Relaxed structures from a DFT study of interstitial H at the As core of the Frank partial of vacancy type in GaAs (F-43m)

They can include metastable forms and reference structures, such as a clean host or a free molecule. Learned potentials proposed many of the starting structures, and made any amorphous part.

The defect in the dipole's cell (As308Ga308H, charge +1), relaxed in r2SCAN:
617
Lattice="21.3215 -21.2769 -1.8854 20.0624 21.2769 1.9412 0 0 16.0337" pbc="T T T"
As 23.966 -11.873 0.049
Ga 26.283 -11.038 0.027
As 26.29 -8.582 0.032
Ga 28.537 -7.615 0.005
As 33.068 -7.454 0.031
Ga 7.864 -6.647 0.043
As 28.513 -5.208 0.02
Ga 24.01 -4.544 0.041
As 7.912 -4.175 0.033
Ga 30.556 -3.882 0.033
As 35.28 -3.735 0.049
Ga 10.276 -3.634 -0.03
Ga 3.352 -2.957 0.03
As 24.104 -2.11 0.039
Ga 29.544 -1.699 0.034
Ga 26.367 -1.225 0.021
As 3.495 -0.471 0.042
As 37.71 -0.355 0.049
As 19.105 -18.343 0.09
Ga 21.491 -17.579 0.092
As 21.58 -15.117 0.071
Ga 23.934 -14.335 0.059
Ga 16.944 -14.102 0.077
As 17 -11.637 0.07
Ga 19.345 -10.949 0.065
Ga 12.43 -10.408 0.077
As 19.379 -8.5 0.062
As 12.446 -7.952 0.09
Ga 21.7 -7.754 0.052
Ga 14.814 -7.396 0.06
Ga 35.274 -6.26 0.051
As 21.709 -5.309 0.053
As 14.849 -4.963 0.063
Ga 17.194 -4.334 0.068
Ga 37.639 -2.851 0.055
As 17.25 -1.913 0.089
Ga 19.565 -1.176 0.069
Ga 12.691 -0.628 0.12
Ga 14.953 2.095 0.242
As 12.589 1.703 0.941
Ga 9.47 7.567 1.779
As 7.356 6.187 1.939
As 14.096 7.665 1.927
As 9.532 10.023 1.872
Ga 11.682 11.338 1.912
Ga 27.451 -14.284 2.034
As 27.469 -11.785 2.038
Ga 29.681 -10.622 2.009
As 29.76 -8.161 2.028
Ga 25.149 -7.766 2.039
Ga 31.892 -6.782 2.039
As 25.152 -5.316 2.041
Ga 27.412 -4.389 2.025
As 31.889 -4.274 2.039
As 4.503 -3.836 2.033
Ga 6.891 -3.174 2.036
Ga 34.055 -2.934 2.047
As 27.729 -1.957 2.029
Ga 22.999 -1.249 2.048
As 7.168 -0.658 2.028
As 34.065 -0.307 2.04
Ga 4.808 0.316 2.021
Ga 31.874 0.992 2.029
As 22.99 1.178 2.044
Ga 25.299 1.953 2.032
As 4.966 2.819 2.01
As 32.156 3.475 2.021
Ga 7.364 3.615 2.026
Ga 34.541 4.03 2.023
As 25.302 4.36 2.022
As 18.536 4.525 2.04
Ga 27.648 4.926 2.019
Ga 20.829 5.306 2.023
As 34.65 6.517 2.012
As 27.725 7.359 2.004
As 20.848 7.744 1.993
Ga 30.104 7.862 2.007
Ga 23.163 8.481 1.996
Ga 16.346 8.592 1.965
As 30.124 10.319 1.999
As 23.188 10.923 1.982
As 16.309 11.03 1.95
Ga 25.528 11.603 1.988
Ga 18.616 11.869 1.964
As 25.561 14.051 1.978
As 18.638 14.323 1.955
Ga 20.978 15.105 1.966
As 21.044 17.564 1.958
As 22.678 -18.407 2.101
Ga 17.936 -17.491 2.093
As 25.114 -15.145 2.065
As 18.061 -15.012 2.08
Ga 20.42 -14.277 2.077
As 20.477 -11.814 2.068
As 13.547 -11.338 2.071
Ga 22.812 -11.044 2.056
Ga 15.898 -10.719 2.074
As 22.84 -8.586 2.053
As 15.923 -8.268 2.075
As 8.958 -7.57 2.055
Ga 18.27 -7.625 2.068
Ga 11.308 -6.972 2.065
As 18.297 -5.188 2.072
As 11.323 -4.486 2.072
Ga 20.611 -4.455 2.06
Ga 13.732 -4.133 2.071
As 20.692 -2.018 2.062
As 13.716 -1.735 2.084
Ga 16.093 -1.088 2.083
Ga 38.949 0.454 2.051
As 16.267 1.306 2.101
Ga 18.534 2.097 2.062
Ga 14.005 5.279 2.136
As 11.589 4.761 2.607
As 12.743 1.507 3.402
As 10.841 6.904 3.672
Ga 12.899 8.288 3.91
As 12.89 10.717 3.923
As 15.148 14.251 3.943
As 17.502 17.599 3.948
As 19.968 20.877 3.948
Ga 26.271 -11.037 4.044
As 26.281 -8.579 4.046
As 12.448 -7.94 4.046
Ga 28.514 -7.584 4.026
As 33.073 -7.466 4.041
As 28.5 -5.186 4.037
Ga 24.014 -4.546 4.049
Ga 30.554 -3.879 4.041
As 35.28 -3.736 4.049
Ga 3.352 -2.961 4.029
Ga 29.543 -1.697 4.017
Ga 26.37 -1.231 4.045
As 3.5 -0.476 4.001
Ga 1.159 0.397 3.996
As 30.534 0.499 4.038
Ga 35.358 0.515 4.036
As 26.399 1.149 4.045
Ga 21.865 2.019 4.049
Ga 15.059 2.116 4.03
As 35.617 3.046 4.031
Ga 3.744 3.655 3.996
As 28.737 4.117 4.042
As 21.915 4.452 4.034
Ga 31.124 4.478 4.037
Ga 24.224 5.192 4.041
Ga 17.443 5.353 4.047
As 31.211 6.936 4.017
Ga 33.574 7.479 4.019
As 24.273 7.622 4.001
As 17.443 7.783 3.988
Ga 26.613 8.275 3.987
Ga 19.741 8.59 3.998
As 26.642 10.709 3.986
As 19.75 11.036 3.975
Ga 29.016 11.246 4
Ga 15.132 11.775 3.953
Ga 22.078 11.797 3.983
As 22.12 14.254 3.973
Ga 24.473 14.967 3.983
Ga 17.467 15.13 3.956
Ga 19.871 18.399 3.957
As 19.106 -18.344 4.101
Ga 21.491 -17.582 4.106
As 21.578 -15.119 4.084
Ga 23.931 -14.339 4.074
Ga 16.943 -14.108 4.082
As 23.959 -11.876 4.063
As 17 -11.642 4.075
Ga 19.345 -10.951 4.073
Ga 12.436 -10.395 4.06
As 19.38 -8.501 4.07
Ga 21.703 -7.756 4.06
Ga 14.813 -7.376 4.086
Ga 7.858 -6.641 4.06
Ga 35.275 -6.262 4.057
As 21.713 -5.311 4.062
As 14.84 -4.937 4.098
Ga 17.191 -4.33 4.078
As 7.899 -4.166 4.064
Ga 37.638 -2.85 4.062
As 24.106 -2.112 4.053
As 17.251 -1.91 4.07
Ga 19.565 -1.168 4.057
Ga 12.703 -0.802 4.127
As 37.709 -0.354 4.053
Ga 8.243 0.105 4.15
As 19.564 1.263 4.092
As 8.542 2.61 4.05
As 15.18 4.507 4.087
Ga 10.266 -3.648 4.177
Ga 11.003 3.084 4.28
As 10.35 -1.225 4.814
Ga 28.613 1.827 4.8
Ga 9.538 7.347 5.79
As 9.592 9.887 5.83
As 7.339 6.152 5.9
As 13.995 7.524 5.938
Ga 11.684 11.317 5.925
Ga 27.484 -14.305 6.047
As 27.484 -11.801 6.036
Ga 29.711 -10.664 5.959
As 29.773 -8.188 6.004
Ga 31.89 -6.779 6.037
Ga 27.411 -4.381 6.046
As 31.889 -4.268 6.045
As 4.467 -3.85 6.042
As 27.747 -1.953 6.046
As 34.126 -0.337 6.048
Ga 4.662 0.338 6.03
Ga 31.933 0.871 6.039
Ga 25.224 1.912 6.039
As 4.946 2.822 5.999
As 32.153 3.411 6.03
Ga 7.361 3.607 6.019
Ga 34.526 4.02 6.034
As 25.343 4.341 6.027
Ga 27.673 5.061 6.024
Ga 20.817 5.295 6.041
As 34.648 6.508 6.026
As 27.711 7.458 6.012
As 20.861 7.736 5.998
Ga 30.107 7.882 6.015
Ga 16.253 8.519 5.981
Ga 23.173 8.482 6.003
As 30.132 10.335 6.007
As 23.19 10.923 5.989
As 16.283 10.981 5.961
Ga 25.534 11.584 5.996
Ga 18.594 11.845 5.975
As 25.562 14.038 5.99
As 18.627 14.307 5.963
Ga 20.97 15.096 5.972
As 21.042 17.559 5.962
As 22.688 -18.406 6.114
Ga 17.934 -17.49 6.102
As 25.131 -15.146 6.075
As 18.058 -15.011 6.09
Ga 20.417 -14.276 6.086
As 20.475 -11.813 6.078
As 13.536 -11.317 6.078
Ga 22.809 -11.041 6.067
Ga 15.897 -10.732 6.08
As 22.839 -8.584 6.065
As 15.924 -8.286 6.078
Ga 25.147 -7.761 6.052
As 8.973 -7.575 6.061
Ga 18.268 -7.629 6.076
Ga 11.358 -7.096 6.077
As 25.152 -5.311 6.054
As 18.292 -5.194 6.079
As 11.409 -4.665 6.084
Ga 20.605 -4.461 6.066
Ga 13.743 -4.011 6.101
Ga 6.833 -3.171 6.065
Ga 34.071 -2.95 6.054
As 20.663 -2.026 6.069
As 13.855 -1.561 6.14
Ga 22.975 -1.26 6.055
Ga 16.207 -1.037 6.088
As 6.921 -0.638 6.085
Ga 38.958 0.452 6.059
As 22.944 1.167 6.051
As 16.059 1.366 6.136
Ga 18.394 2.11 6.08
As 18.516 4.536 6.068
Ga 13.903 5.078 6.072
As 12.114 3.428 6.398
As 10.381 -1.189 7.342
Ga 28.613 1.829 7.273
As 10.693 6.874 7.835
Ga 12.828 8.205 7.931
As 12.873 10.664 7.933
Ga 26.284 -11.038 8.045
As 26.291 -8.582 8.05
Ga 28.539 -7.617 8.026
As 33.068 -7.453 8.047
As 28.514 -5.209 8.04
As 7.915 -4.173 8.048
Ga 10.277 -3.622 7.986
Ga 3.351 -2.957 8.047
Ga 26.367 -1.225 8.039
Ga 8.334 0.204 7.961
Ga 1.158 0.398 8.035
As 30.533 0.499 8.038
As 26.399 1.155 8.034
As 8.579 2.829 8.04
As 35.617 3.043 8.039
Ga 3.761 3.655 8.003
As 28.735 4.123 8.012
As 21.927 4.45 8.038
Ga 31.124 4.479 8.018
Ga 24.231 5.192 8.014
As 31.21 6.938 8.018
Ga 33.571 7.493 8.024
As 24.272 7.622 8.012
As 17.452 7.782 7.98
Ga 26.612 8.273 8.033
Ga 19.747 8.587 7.991
As 26.639 10.706 8.012
As 19.751 11.033 7.98
Ga 29.011 11.245 8.01
Ga 15.111 11.76 7.955
Ga 22.076 11.793 7.99
As 15.141 14.244 7.951
As 22.111 14.247 7.98
Ga 24.46 14.957 7.987
Ga 17.463 15.128 7.963
As 17.504 17.599 7.955
Ga 19.877 18.402 7.965
As 19.993 20.88 7.956
As 19.105 -18.343 8.108
Ga 21.491 -17.579 8.111
As 21.58 -15.117 8.089
Ga 23.935 -14.335 8.077
Ga 16.944 -14.102 8.094
As 23.966 -11.873 8.067
As 17 -11.637 8.088
Ga 19.345 -10.949 8.082
Ga 12.43 -10.406 8.094
As 19.379 -8.499 8.08
As 12.446 -7.95 8.106
Ga 21.7 -7.754 8.07
Ga 14.813 -7.391 8.076
Ga 7.865 -6.644 8.06
Ga 35.273 -6.26 8.067
As 21.709 -5.308 8.07
As 14.847 -4.957 8.077
Ga 24.01 -4.544 8.058
Ga 17.193 -4.33 8.084
Ga 30.556 -3.882 8.052
As 35.28 -3.735 8.066
Ga 37.639 -2.851 8.071
As 24.103 -2.11 8.057
As 17.246 -1.909 8.107
Ga 29.544 -1.699 8.052
Ga 19.562 -1.173 8.085
Ga 12.698 -0.596 8.111
As 3.495 -0.471 8.059
As 37.71 -0.355 8.066
Ga 35.359 0.512 8.061
As 19.568 1.258 8.054
Ga 21.867 2.016 8.056
Ga 10.699 4.377 8.128
As 15.124 4.518 8.11
Ga 17.399 5.355 8.075
Ga 14.959 2.117 8.235
As 12.6 1.743 8.882
Ga 9.466 7.57 9.805
As 14.097 7.659 9.933
As 9.532 10.026 9.892
Ga 11.682 11.339 9.925
Ga 27.452 -14.285 10.05
Ga 29.685 -10.628 10.032
As 29.762 -8.165 10.049
Ga 27.411 -4.388 10.043
As 4.504 -3.835 10.049
Ga 6.892 -3.172 10.049
As 27.729 -1.957 10.046
As 7.171 -0.655 10.036
Ga 4.809 0.317 10.037
Ga 31.874 0.992 10.046
Ga 25.297 1.953 10.049
As 4.963 2.819 10.024
As 32.156 3.475 10.038
Ga 7.358 3.618 10.02
Ga 34.541 4.03 10.04
As 25.302 4.36 10.039
Ga 27.648 4.926 10.036
Ga 20.836 5.306 10.04
As 7.353 6.189 9.954
As 34.65 6.517 10.029
As 27.725 7.36 10.021
As 20.849 7.744 10.008
Ga 30.104 7.862 10.024
Ga 23.164 8.482 10.013
Ga 16.344 8.591 9.976
As 30.124 10.32 10.015
As 23.189 10.925 9.998
As 16.309 11.03 9.964
Ga 25.529 11.604 10.005
Ga 18.616 11.869 9.98
As 25.563 14.052 9.994
As 18.637 14.324 9.971
Ga 20.978 15.105 9.982
As 21.044 17.565 9.975
As 22.681 -18.407 10.12
Ga 17.936 -17.491 10.111
As 25.115 -15.146 10.084
As 18.061 -15.012 10.097
Ga 20.42 -14.277 10.095
As 20.477 -11.814 10.085
As 27.471 -11.786 10.057
As 13.546 -11.337 10.087
Ga 22.812 -11.044 10.073
Ga 15.898 -10.717 10.09
As 22.84 -8.586 10.07
As 15.922 -8.265 10.091
Ga 25.149 -7.766 10.056
As 8.959 -7.569 10.071
Ga 18.269 -7.623 10.084
Ga 11.308 -6.969 10.08
Ga 31.893 -6.785 10.057
As 25.152 -5.316 10.059
As 18.295 -5.185 10.089
As 11.324 -4.483 10.086
Ga 20.609 -4.454 10.077
As 31.89 -4.276 10.057
Ga 13.732 -4.119 10.084
Ga 34.056 -2.935 10.064
As 20.689 -2.017 10.079
As 13.706 -1.721 10.09
Ga 22.996 -1.249 10.065
Ga 16.085 -1.081 10.1
As 34.065 -0.307 10.057
Ga 38.95 0.454 10.068
As 22.988 1.179 10.062
As 16.258 1.313 10.111
Ga 18.528 2.095 10.08
As 18.547 4.524 10.054
Ga 14.005 5.269 10.125
As 11.578 4.759 10.503
As 12.763 1.475 11.407
As 10.849 6.872 11.679
Ga 12.89 8.285 11.904
As 12.888 10.716 11.936
Ga 28.513 -7.583 12.043
Ga 3.354 -2.959 12.045
Ga 29.543 -1.697 12.034
As 3.502 -0.474 12.018
Ga 1.161 0.397 12.013
As 8.532 2.604 12.05
As 35.617 3.046 12.048
Ga 3.749 3.655 12.013
As 31.211 6.936 12.034
Ga 33.574 7.479 12.036
As 24.273 7.622 12.018
As 17.444 7.786 12.001
Ga 26.613 8.275 12.004
Ga 19.743 8.591 12.012
As 26.642 10.709 12.003
As 19.751 11.038 11.991
Ga 29.016 11.247 12.017
Ga 15.131 11.776 11.965
Ga 22.079 11.798 11.999
As 15.148 14.252 11.959
As 22.121 14.255 11.989
Ga 24.474 14.968 12
Ga 17.467 15.131 11.972
As 17.502 17.599 11.965
Ga 19.871 18.4 11.974
As 19.969 20.877 11.966
As 19.107 -18.344 12.118
Ga 21.492 -17.582 12.123
As 21.578 -15.119 12.102
Ga 23.932 -14.339 12.091
Ga 16.942 -14.107 12.099
As 23.958 -11.876 12.08
As 17 -11.642 12.091
Ga 19.345 -10.951 12.089
Ga 26.271 -11.038 12.061
Ga 12.436 -10.395 12.076
As 26.281 -8.58 12.063
As 19.379 -8.5 12.086
As 12.448 -7.939 12.061
Ga 21.702 -7.756 12.076
As 33.075 -7.469 12.058
Ga 14.812 -7.372 12.102
Ga 7.857 -6.642 12.075
Ga 35.276 -6.262 12.073
As 21.712 -5.31 12.078
As 28.5 -5.186 12.054
As 14.837 -4.933 12.112
Ga 24.013 -4.546 12.065
Ga 17.189 -4.328 12.095
As 7.898 -4.167 12.079
Ga 30.554 -3.879 12.058
As 35.281 -3.736 12.066
Ga 37.638 -2.85 12.079
As 24.105 -2.112 12.07
As 17.246 -1.907 12.086
Ga 19.561 -1.168 12.075
Ga 26.37 -1.23 12.061
As 37.709 -0.354 12.07
As 30.534 0.499 12.055
Ga 35.358 0.514 12.053
As 26.399 1.15 12.062
As 19.559 1.263 12.111
Ga 21.862 2.019 12.068
Ga 15.057 2.109 12.052
Ga 10.992 3.04 12.107
As 28.736 4.117 12.06
As 15.191 4.503 12.079
As 21.916 4.453 12.054
Ga 31.124 4.478 12.054
Ga 24.224 5.193 12.059
Ga 17.455 5.355 12.054
Ga 10.266 -3.655 12.192
Ga 12.701 -0.814 12.156
Ga 8.242 0.095 12.161
As 10.347 -1.233 12.835
Ga 28.613 1.827 12.816
Ga 9.557 7.326 13.821
As 9.601 9.87 13.85
As 7.346 6.154 13.918
Ga 11.686 11.313 13.941
Ga 29.713 -10.668 13.973
As 29.774 -8.191 14.019
Ga 4.663 0.339 14.048
As 4.96 2.822 14.017
As 32.153 3.411 14.046
Ga 7.38 3.616 14.035
As 25.343 4.341 14.045
Ga 27.673 5.061 14.041
As 34.648 6.508 14.043
As 27.711 7.458 14.029
As 14.01 7.599 13.954
As 20.859 7.736 14.015
Ga 30.107 7.882 14.032
Ga 16.28 8.549 13.998
Ga 23.172 8.482 14.02
As 30.132 10.335 14.024
As 23.189 10.923 14.006
As 16.291 11 13.978
Ga 25.534 11.583 14.013
Ga 18.602 11.854 13.992
As 25.561 14.037 14.007
As 18.63 14.313 13.98
Ga 20.973 15.099 13.989
As 21.044 17.561 13.979
As 22.693 -18.406 14.13
Ga 17.934 -17.49 14.118
As 25.133 -15.147 14.092
As 18.057 -15.01 14.106
Ga 20.416 -14.276 14.102
Ga 27.485 -14.307 14.066
As 20.475 -11.813 14.094
As 27.485 -11.803 14.052
As 13.536 -11.317 14.094
Ga 22.808 -11.041 14.084
Ga 15.896 -10.732 14.096
As 22.839 -8.584 14.081
As 15.924 -8.286 14.093
Ga 25.147 -7.761 14.068
As 8.972 -7.576 14.078
Ga 18.267 -7.63 14.092
Ga 11.357 -7.1 14.094
Ga 31.891 -6.781 14.054
As 25.152 -5.311 14.07
As 18.292 -5.194 14.094
As 11.409 -4.67 14.101
Ga 20.605 -4.461 14.083
Ga 27.41 -4.379 14.062
As 31.889 -4.27 14.062
Ga 13.744 -4.018 14.121
As 4.467 -3.851 14.059
Ga 6.834 -3.175 14.081
Ga 34.071 -2.951 14.071
As 20.663 -2.027 14.084
As 27.747 -1.951 14.061
Ga 22.975 -1.26 14.072
Ga 16.204 -1.041 14.107
As 6.921 -0.64 14.101
As 34.126 -0.338 14.065
Ga 38.958 0.452 14.076
Ga 31.933 0.871 14.056
As 22.945 1.167 14.067
Ga 25.224 1.913 14.056
Ga 18.391 2.111 14.101
Ga 34.526 4.02 14.051
As 18.51 4.536 14.085
Ga 14.036 5.194 14.075
Ga 20.814 5.295 14.059
As 13.853 -1.569 14.17
As 16.052 1.364 14.164
As 11.958 3.842 14.231
H 12.69 2.539 14.492
Ga 28.614 1.829 15.289
As 10.378 -1.2 15.362
As 10.714 6.822 15.869
Ga 8.33 0.18 15.987
Ga 3.768 3.655 16.02
As 28.736 4.123 16.029
Ga 31.125 4.479 16.035
Ga 24.23 5.191 16.032
As 31.21 6.938 16.034
Ga 33.571 7.493 16.04
As 24.271 7.621 16.03
As 17.448 7.779 16
Ga 12.821 8.204 15.966
Ga 26.611 8.272 16.05
Ga 19.746 8.583 16.01
As 12.871 10.664 15.954
As 26.639 10.705 16.029
As 19.75 11.031 15.997
Ga 29.011 11.244 16.027
Ga 15.111 11.76 15.976
Ga 22.076 11.792 16.007
As 15.141 14.245 15.969
As 22.11 14.246 15.997
Ga 24.46 14.955 16.004
Ga 17.464 15.129 15.981
As 17.504 17.6 15.972
Ga 19.877 18.402 15.982
As 19.993 20.88 15.973
Ga 1.158 0.398 16.052
As 30.533 0.499 16.054
Ga 35.359 0.513 16.078
As 26.4 1.155 16.05
As 19.57 1.256 16.07
Ga 21.869 2.016 16.072
As 8.577 2.81 16.071
As 35.616 3.043 16.055
As 21.924 4.45 16.056
As 15.1 4.503 16.141
Ga 17.388 5.348 16.092
Ga 10.691 4.293 16.319
